Calculated properties

When the platinum nickel silicide PtNiSi2 (space group Pmn21) (-0.8% biaxial strain in the (001) plane) is calculated with LDA, the d_max from Si to its first coordination shell is 2.710 Å and the perpendicular strain ε⊥ along the (001) normal is 0.858 %.
We ran PBEsol on the cobalt platinum nickel silicide Co2PtNiSi4 (space group Pm) (at 6 GPa) and found that its d_max from Si to its first coordination shell is 2.672 Å and its ΔV/V0 is -2.773 %.
We ran PBEsol on ordered NiGe0.5Si0.5 (space group Pmc21) (-1.5% uniaxial strain along [010]) and found that its d_max from Si to its first coordination shell is 2.759 Å and its average transverse strain is 0.497 %.
When the titanium zirconium molybdenum silicide Ti2ZrMoSi4 (space group Pm) (+1.2% uniaxial strain along [100]) is calculated with PBE, the d_max from Si to its first coordination shell is 2.859 Å and the average transverse strain is -0.308 %.
We ran PBE on the ruthenium cobalt nickel silicide RuCoNi2Si8 (space group Cmmm) (+2.25% biaxial strain in the (001) plane) and found that its d_max from Si to its first coordination shell is 3.073 Å and its perpendicular strain ε⊥ along the (001) normal is -2.288 %.
We ran PBE on GeSi2O6 (space group C2) (+1.2% uniaxial strain along [100]) and found that its d_max from Si to its first coordination shell is 1.637 Å and its average transverse strain is -0.216 %.
We ran LDA on the tungsten molybdenum silicide W2MoSi6 (space group C222) (-2.4% biaxial strain in the (010) plane) and found that its d_max from Si to its first coordination shell is 2.710 Å and its perpendicular strain ε⊥ along the (010) normal is 1.451 %.
When Pt4SiGe3 (space group Pm) (-3.6% biaxial strain in the (001) plane) is calculated with PBE, the d_max from Si to its first coordination shell is 2.602 Å and the perpendicular strain ε⊥ along the (001) normal is 6.124 %.
When the cobalt nickel silicide CoNi3Si8 (space group Pmmm) (+1.12% shear strain between [001] and [100]) is calculated with LDA (remark: doubtful: the result may have an error that comes from the set-up or the analysis), the d_max from Si to its first coordination shell is 2.687 Å.
When Ge5Si9 (space group C2) (+0.8% biaxial strain in the (001) plane) is calculated with PBE, the d_max from Si to its first coordination shell is 2.447 Å and the perpendicular strain ε⊥ along the (001) normal is -0.449 %.
We ran PBE on the titanium nickel silicide Ti7NiSi8 (space group Cm) (-3% biaxial strain in the (001) plane) and found that its d_max from Si to its first coordination shell is 3.172 Å and its perpendicular strain ε⊥ along the (001) normal is 3.857 %.
We ran r²SCAN on Ti4PtNi3Si4 (space group Pm) (-1.2% biaxial strain in the (001) plane) and found that its d_max from Si to its first coordination shell is 2.673 Å and its perpendicular strain ε⊥ along the (001) normal is 0.836 %.
We ran PBEsol on TiNbSi2 (space group Cmmm) and found that its d_max from Si to its first coordination shell is 2.957 Å.
We ran PBEsol on SnSiO4 (space group Cmmm) (+0.8% uniaxial strain along [100]) and found that its d_max from Si to its first coordination shell is 1.861 Å and its average transverse strain is -0.168 %.
When TiGeSi (space group C2/c) (+0.8% biaxial strain in the (001) plane) is calculated with PBEsol, the d_max from Si to its first coordination shell is 2.845 Å and the perpendicular strain ε⊥ along the (001) normal is -0.238 %.
When ordered CoGe0.5Si0.5 (space group P21) (-2.4% biaxial strain in the (100) plane) is calculated with PBE, the d_max from Si to its first coordination shell is 2.858 Å and the perpendicular strain ε⊥ along the (100) normal is 2.406 %.
When SnSi2O6 (space group C2) (+1.6% biaxial strain in the (001) plane) is calculated with PBEsol, the d_max from Si to its first coordination shell is 1.638 Å and the perpendicular strain ε⊥ along the (001) normal is -0.614 %.
We ran r²SCAN on Ge3SiO8 (space group C2) (+2% biaxial strain in the (001) plane) and found that its d_max from Si to its first coordination shell is 1.622 Å and its perpendicular strain ε⊥ along the (001) normal is -0.536 %.
When the platinum palladium nickel silicide Pt2PdNiSi4 (space group Pm) (-2.4% biaxial strain in the (100) plane) is calculated with PBE, the d_max from Si to its first coordination shell is 2.877 Å and the perpendicular strain ε⊥ along the (100) normal is 2.625 %.
We ran r²SCAN on the tantalum niobium silicide Ta2NbSi6 (space group C222) (+1% biaxial strain in the (001) plane) and found that its d_max from Si to its first coordination shell is 2.873 Å and its perpendicular strain ε⊥ along the (001) normal is -0.333 %.
We ran PBE on ordered Ge1.5Si1.5N4 (space group C2) (+1% biaxial strain in the (010) plane) and found that its d_max from Si to its first coordination shell is 1.778 Å and its perpendicular strain ε⊥ along the (010) normal is -1.030 %.
We ran PBEsol on the titanium platinum silicide TiPtSi (space group Pnma) (+2% biaxial strain in the (010) plane) and found that its d_max from Si to its first coordination shell is 2.757 Å and its perpendicular strain ε⊥ along the (010) normal is -1.963 %.
We ran PBEsol on TiSi (space group Cmmm) (at 5 GPa) and found that its d_max from Si to its first coordination shell is 2.757 Å and its ΔV/V0 is -3.220 %.
We ran PBEsol on ordered Sn0.375Si0.625 (space group Cmm2) (-2% uniaxial strain along [100]) and found that its d_max from Si to its first coordination shell is 2.583 Å and its average transverse strain is 0.490 %.